At the rev-vdW-DF2 level, SiH₃SiH₂SiH₂ adsorbed on silicon-terminated IrSi(011) (lattice axes b < a < c) with a precoverage of 8.9 Cl per nm² (slab cell with a surface area of 1.57 nm²) shows a shortest adsorbate-to-substrate Si–Ir bond distance of 2.39 Å, a shortest adsorbate-to-substrate H–Ir bond distance of 1.71 Å, a max. Si-H bond length (adsorbate) of 1.75 Å and a longest intra-adsorbate Si-Si bond length of 2.37 Å.